First-principles data

Within r2SCAN+rVV10 on r2SCAN geometries, decohesion at a (111) layer of sulfur atoms substituting for rhodium in Rh (space group Fm-3m, no. 225) (1 S per 4 primitive in-plane unit cells (planar density 4.0 × 10¹⁴ cm⁻²), electrically neutral cell, fracture plane between layers initially 2.19 Å apart) (remark: not checked against measurements; r2SCAN probably overstates the clean faces' magnetism) is found to have a change in the rigid work of separation per S atom (from the pure crystal's) of -1.69 eV, a peak traction (in rigid separation, estimated at r2SCAN's peak opening) of 28.9 GPa and a relative change in the peak traction (from the pure crystal's, estimated at r2SCAN's peak opening) of -21.9 %.